Calculated properties

According to LDA, A15 Ta3Au (Pm-3n) (+1.2% uniaxial strain along [110]) has an electronic density of states near the Fermi level (within about 0.2 eV) of 1.481 states/eV per atom. At the r²SCAN+rVV10 level, In3GaN3Sb (P3m1, no. 156) (lattice parameters set to In3AlN3Sb values) shows an electronic density of states near the Fermi level (within about 0.2 eV) of 0.187 states/eV per atom. According to PBEsol, L12 TiRh3 (applied [110]–[001] shear of +1.8%) has an electronic density of states near the Fermi level (within about 0.2 eV) of 0.923 states/eV per atom, a mean Fermi velocity ⟨v_F⟩ of 4.038 10⁵ m/s, a strain energy of 2.604 meV per atom and a shear stress of 3.402 GPa. At the SCAN level, NbSiC2 (P6_3mc, no. 186) shows an electronic density of states near the Fermi level (within about 0.2 eV) of 0.380 states/eV per atom. At the r2SCAN level, Mo3Co3Ag (R3m, no. 160) (P = 8 GPa) shows an electronic density of states near the Fermi level (within about 0.2 eV) of 0.718 states/eV per atom, a spin polarisation of the electronic states near the Fermi level of -10.85 % and a max. atomic spin moment m_s of 1.588 μB. At the PBEsol level, SnAsSe2 (P2_1/m, no. 11) (lattice parameters set to SnSbSe2 values) shows an electronic density of states near the Fermi level (within about 0.2 eV) of 0.242 states/eV per atom. According to PBEsol, Ru2NiAl (Fm-3m, no. 225) (biaxially strained by -1% in the (001) plane) has an electronic density of states near the Fermi level (within about 0.2 eV) of 1.127 states/eV per atom, a mean Fermi velocity ⟨v_F⟩ of 2.791 10⁵ m/s, a strain energy of 1.731 meV per atom and an average in-plane stress (tensile positive) of -2.082 GPa. According to HSE06, TaNbV2Se6 (R3, no. 146) has an electronic density of states near the Fermi level (within about 0.2 eV) of 0.221 states/eV per atom, a spin polarisation of the electronic states near the Fermi level of -98.81 % and a max. atomic spin moment m_s of 2.283 μB. At the PBEsol level, SrCo2O3 (Cmmm, no. 65) (applied [001]–[010] shear of +1.12%) shows an electronic density of states near the Fermi level (within about 0.2 eV) of 0.855 states/eV per atom, a spin polarisation of the electronic states near the Fermi level of -73.78 %, a strain energy of 0.122 meV per atom and a shear stress of 0.275 GPa. At the WC level, awaruite (Ni3Fe) shows an electronic density of states near the Fermi level (within about 0.2 eV) of 0.756 states/eV per atom, a mean Fermi velocity ⟨v_F⟩ of 2.933 10⁵ m/s, a spin polarisation of the electronic states near the Fermi level of -58.08 % and a max. atomic spin moment m_s of 2.874 μB. In experiments on Ni3Fe (Pm-3m), the ordered moment is 2.97 μB (Cu3Au type (L1_2), for Fe, 298 K, neutron diffraction and magnetization). According to r2SCAN, CuPdCo2O4 (P2/m) has an electronic density of states near the Fermi level (within about 0.2 eV) of 0.254 states/eV per atom. At the rev-vdW-DF2 level, 1T-niobium(IV) sulfide (P = 1.5 GPa) shows an electronic density of states near the Fermi level (within about 0.2 eV) of 0.572 states/eV per atom and a mean Fermi velocity ⟨v_F⟩ of 4.631 10⁵ m/s. According to vdW-DF-cx, YNi2In (P63/mmc) has an electronic density of states near the Fermi level (within about 0.2 eV) of 0.683 states/eV per atom. According to MS1, Hf2Pt3Cu3 (Pmmm, no. 47) has an electronic density of states near the Fermi level (within about 0.2 eV) of 0.680 states/eV per atom. At the vdW-DF-cx level, CsCl-type PdIn (biaxially strained by +3% in the (111) plane) shows an electronic density of states near the Fermi level (within about 0.2 eV) of 0.371 states/eV per atom and an average in-plane stress (tensile positive) of 5.432 GPa. At the r2SCAN level, V2CoGa (Immm, no. 71) shows an electronic density of states near the Fermi level (within about 0.2 eV) of 0.912 states/eV per atom and a mean Fermi velocity ⟨v_F⟩ of 2.558 10⁵ m/s. According to r2SCAN, Fe2MnPd (Fm-3m) (at 20 GPa) has an electronic density of states near the Fermi level (within about 0.2 eV) of 0.661 states/eV per atom, a mean Fermi velocity ⟨v_F⟩ of 3.386 10⁵ m/s, a spin polarisation of the electronic states near the Fermi level of -68.14 % and a max. atomic spin moment m_s of 3.203 μB. According to HSE06, PuIr2Si2 (P4/nmm, no. 129) (remark: not the ground state) has an electronic density of states near the Fermi level (within about 0.2 eV) of 0.434 states/eV per atom, a spin polarisation of the electronic states near the Fermi level of 7.80 % and a max. atomic spin moment m_s of 4.796 μB. At the PBEsol level, EuPtGe3 (I4mm) shows an electronic density of states near the Fermi level (within about 0.2 eV) of 0.786 states/eV per atom, a spin polarisation of the electronic states near the Fermi level of 59.02 % and a max. atomic spin moment m_s of 6.518 μB. According to MS-B86bl, TiNb2C2 (P4/mbm) has an electronic density of states near the Fermi level (within about 0.2 eV) of 0.270 states/eV per atom. At the PBEsol+SOC level, Au4Ge (P4/nbm) shows an electronic density of states near the Fermi level (within about 0.2 eV) of 0.256 states/eV per atom. At the PBEsol level, Ba2Pd4AuBi3 (P-4m2, no. 115) shows an electronic density of states near the Fermi level (within about 0.2 eV) of 0.480 states/eV per atom. According to HSE12, TiNi4Al5 (P4/mmm, no. 123) ((001)-plane biaxial strain: +2%, cell clamped out of plane) has an electronic density of states near the Fermi level (within about 0.2 eV) of 0.248 states/eV per atom. At the BLYP level, Hf5Te4 (I4/m, no. 87) (biaxially strained by -0.5% in the (001) plane) shows an electronic density of states near the Fermi level (within about 0.2 eV) of 0.551 states/eV per atom. According to optB86b-vdW, Zr3TiC2Sn2 (P3m1, no. 156) (+3.6% uniaxial deformation along [11-20]) has an electronic density of states near the Fermi level (within about 0.2 eV) of 0.448 states/eV per atom. According to r2SCAN, PdAs2O6 (P-31m) has an electronic density of states near the Fermi level (within about 0.2 eV) of 0.442 states/eV per atom. At the LDA level, Ba2Au6SiGe (P4mm) shows an electronic density of states near the Fermi level (within about 0.2 eV) of 0.486 states/eV per atom. According to LDA, RhPtNiGa (F-43m, no. 216) (biaxially strained by +1.5% in the (110) plane) has an electronic density of states near the Fermi level (within about 0.2 eV) of 1.216 states/eV per atom, a mean Fermi velocity ⟨v_F⟩ of 1.865 10⁵ m/s, a spin polarisation of the electronic states near the Fermi level of -50.18 %, a max. atomic spin moment m_s of 0.490 μB, a magnetocrystalline anisotropy energy (positive for an easy axis) of 0.012 meV per atom and a uniaxial magnetocrystalline anisotropy constant K_u (positive for easy axis) of 0.153 MJ/m³. According to r2SCAN, Ag3CuAl4 (Pmmm) has an electronic density of states near the Fermi level (within about 0.2 eV) of 0.331 states/eV per atom. At the r2SCAN level, yuanjiangite (AuSn) (biaxially strained by +2% in the (0001) plane) shows an electronic density of states near the Fermi level (within about 0.2 eV) of 0.324 states/eV per atom, a mean Fermi velocity ⟨v_F⟩ of 11.90 10⁵ m/s, a strain energy of 8.694 meV per atom and an average in-plane stress (tensile positive) of 2.912 GPa. At the PBEsol level, Pt3FePdNi3 (P4mm, no. 99) shows an electronic density of states near the Fermi level (within about 0.2 eV) of 1.274 states/eV per atom, a spin polarisation of the electronic states near the Fermi level of -45.11 % and a max. atomic spin moment m_s of 2.913 μB. At the r2SCAN level, PtPd4Ag3Au (Imm2, no. 44) (applied [001]–[100] shear of +3.38%) shows an electronic density of states near the Fermi level (within about 0.2 eV) of 0.502 states/eV per atom, a strain energy of 3.995 meV per atom and a shear stress of 2.442 GPa.